Simulation summary

## CuPd5P2As2 [Fmm2], -1.2% biaxial strain in the (010) plane
PBEsol results
largest Cu–ligand distance in the first coordination shell: 2.836 Å
out-of-plane strain ε_⊥ for the (010) orientation: 1.397 %